First-principles data

B12 Mg1, 2D sheet | DFT (PBEsol) | computed band gap: 0.00 eV
C2H6Zn (#14) | TASK | computed band gap: 6.07 eV
Ge2 O8 Ti1 Zr1 (#82), (001) plane strained biaxially by +1.2% | rigid-ion Morse (force field) | energy relative to the unstrained cell: 5.321 meV/atom | mean in-plane stress, positive in tension: 6.559 GPa
C2HgN2Se2 (P21/c) | DD-RSH-CAM | computed band gap: 4.17 eV
Ca2 O8 Sc1 Y3 (#8) | r2SCAN meta-GGA | energy of formation: -3.67 eV/atom
Ag3 In1 Sb2 (#63) | DFT (PBEsol) | computed band gap: 0.00 eV
B4 Ga1 N2 P3 (#160) | MACE-MPA-0 (machine-learned potential) (remark: doubtful: it includes the strain energy of another functional's geometry) | energy of formation: -0.17 eV/atom
Au1 Cu1 Pd2 Zn1 (#63), in the Pd2AgAuZn lattice | HSE06 hybrid DFT | computed band gap: 0.00 eV
Hf3 Rh2 Ru1 (#123) | HSE06 hybrid DFT | density of states within about 0.2 eV of the Fermi level: 0.449 states/eV per atom
C10H8Br2Fe (#4), pressurized to 1 GPa | rVV10 | computed smallest direct gap: 2.634 eV
Nb2RuIrO8 (Imm2), +1.5% biaxial strain in the (001) plane, other dimensions held | TPSS | net moment: 0.08 μB/atom
Mn13Co2 (C2/m) | r2SCAN meta-GGA (remark: doubtful) | volume: 13.6 Å³/atom
C14H16Cu2N8S4 (#2), pressurized to 1 GPa | r2SCAN+D3(BJ) | computed band gap: 0.78 eV
Ag2Zn2AlGaSe6 (P1) | r2SCAN meta-GGA | volume: 24.1 Å³/atom
MnCo2Ge (Fm-3m), -1% biaxial strain in the (111) plane | SevenNet-0 (machine-learned potential) | volume: 11.7 Å³/atom
Fe1 Ru2 V3 (#123), pressurized to 12 GPa | SCAN+rVV10 | net moment: 0.29 μB/atom
GdTlSe2 (R-3m) | MACE-MPA-0 (machine-learned potential) | elastic constant C44: 21.14 GPa | Poisson's ratio (Hill average): 0.246 | longitudinal speed of sound in a polycrystal: 2.966 km/s | transverse speed of sound in a polycrystal: 1.722 km/s | elastic Debye temperature: 182.6 K
Ga4 Mn5 Zn1 (#123), (001) plane strained biaxially by +1.6% | DFT (PBEsol) | lattice constant a: 2.721 Å | lattice constant c: 17.39 Å | density: 7.984 g/cm³ | mean distance to the nearest neighbour: 2.590 Å | shortest distance from Zn to its first shell of neighbours: 2.599 Å | longest distance from Zn to its first shell of neighbours: 2.721 Å
Cd1 Mo1 N2 (#186), under uniaxial strain of -1% in the [0001] direction | r2SCAN meta-GGA | volume: 11.9 Å³/atom
Al2 Co6 Mg3 Si1 (#71), pressurized to 4.5 GPa | HSEsol | density of states within about 0.4 eV of the Fermi level: 0.197 states/eV per atom
Ag1 Al1 S2 (#38), in the AgAlSe2 lattice | r2SCAN meta-GGA (remark: doubtful: a control may not isolate what it is meant to, or may not be quite as described) | reflectance at 589 nm: 18.80 % | refractive index at 589 nm: 2.476 | extinction coefficient at 589 nm: 0.338 | refractive index at 193 nm: 2.232 | extinction coefficient at 193 nm: 1.335; vs observed: unstrained Ag1 Al1 S2 (chalcopyrite, I-42d): refractive index = 2.3
Ba1 O6 Os1 Sb1 (#149) | DFT-LDA (remark: doubtful) | volume: 15.0 Å³/atom
R-Nb2O5, under uniaxial strain of +2.4% in the [001] direction | HSE06+BSE | binding energy of the lowest direct exciton: 1.172 eV | energy of the lowest bright exciton: 3.749 eV | refractive index at 589 nm with excitons: 2.195; vs observed: unstrained Nb2O5 (B, C2/c): refractive index = 2.64 (at 632.8 nm)
Ga1 Mn4 Os1 (#12) | DFT (PBEsol) (remark: doubtful) | mean distance from the Os site to its 12 nearest neighbours: 2.567 Å